Simulation summary

DFT (PBEsol) predicts that the band of the Mo-Cl stretch of Cl bonded to Mo (mixed with the motion of the slab's own bonds; one mode per cell) at the reacting site after the step MoO2Cl2 → MoO2Cl* + Cl* on clean Si(100)-p(2×2) with buckled dimers (supercell cross-section 1.2 nm²) (remark: not checked against measurements; the product may have lower forms; less sure, as it couples to atoms that were held) has an out-of-plane IR intensity per cell of 0.1 km/mol.